PtCd2Sr [Cmcm, no. 63] by PET-OMat-S (machine-learned potential) (remark: without LO-TO splitting) -> highest Γ-point phonon frequency 135 cm-1
AgCu [P2_1/m, no. 11] by DFT-r2SCAN (remark: without LO-TO splitting) -> highest Γ-point phonon frequency 197 cm-1
PtCo2Fe9 [P4/mmm, no. 123] by DFT (LDA) (remark: without LO-TO splitting) -> highest Γ-point phonon frequency 323 cm-1
AgCuAl2O4 [P-6m2, no. 187] by MACE-MPA-0 (machine-learned potential) (remark: without LO-TO splitting) -> highest Γ-point phonon frequency 732 cm-1